| crystal | symmetry | method | result |
|---|---|---|---|
| GdCoAl5 | P4/mmm | r²SCAN | N_5d(E_F) of Gd in states/(eV·Gd atom) 0.36; N_4f(E_F) of Gd in states/(eV·Gd atom) 0.031; N_3d(E_F) of Co in states/(eV·Co atom) 0.43; N_3p(E_F) of Al in states/(eV·Al atom) 0.15 |
| NbFe4B2 | Cmmm | r²SCAN | N_4d(E_F) of Nb in states/(eV·Nb atom) 0.49; N_3d(E_F) of Fe in states/(eV·Fe atom) 0.39; N_2p(E_F) of B in states/(eV·B atom) 0.12 |